{"compound": "orthorhombic BaSrZrPbO6", "space_group": "Pmmm, No. 47", "method": "DFT-PBE", "m_e* [m0]": 0.29}
{"compound": "monoclinic ordered Si2.5Ge0.5N4", "space_group": "Pm, No. 6", "system": "uniaxially strained by +0.75% along [100]", "method": "DFT-PBEsol", "m_e* [m0]": 0.47}
{"compound": "orthorhombic ordered SrHf0.5Ti0.5O3", "space_group": "Amm2, No. 38", "system": "-2% isotropic strain within the (001) plane", "method": "DFT (LDA)", "remark": "doubtful", "m_e* [m0]": 2.07}
{"compound": "tetragonal InNa2AgO2", "space_group": "I4mm, No. 107", "method": "DFT-PBE", "remark": "doubtful: the gap is so narrow that the bands may be inverted", "m_e* [m0]": 0.76}
{"compound": "anti-Ruddlesden–Popper Ba4As2O", "space_group": "I4/mmm, No. 139", "method": "DFT-PBE", "m_e* [m0]": 0.19}
{"compound": "monoclinic ordered Ga1.5Al0.5O3", "space_group": "Cm, No. 8", "system": "-0.5% isotropic strain within the (100) plane", "method": "RPBE", "m_e* [m0]": 0.27}
{"compound": "orthorhombic SnPbO2", "space_group": "Cmc21, No. 36", "method": "vdW-DF-C09", "m_e* [m0]": 0.24}
{"compound": "trigonal ordered Hg0.25Zn0.75S", "space_group": "P3m1, No. 156", "system": "shear strain of +3.38% between the [1-100] and [11-20] directions", "method": "WC", "m_e* [m0]": 0.13}
{"compound": "orthorhombic Ta2O5", "space_group": "Pmmn, No. 59", "method": "DFT-PBEsol", "m_e* [m0]": 0.41}
{"compound": "orthorhombic ordered AlP0.75As0.25", "space_group": "Amm2, No. 38", "system": "lattice fixed to that of Ga4P3As", "method": "DFT-PBE", "m_e* [m0]": 0.31}
{"compound": "trigonal C5Si", "space_group": "P3m1, No. 156", "method": "PBE+D3(BJ)", "m_e* [m0]": 0.43}
{"compound": "trigonal Cs3SbAsBr9", "space_group": "P3m1, No. 156", "method": "TPSS", "m_e* [m0]": 0.51}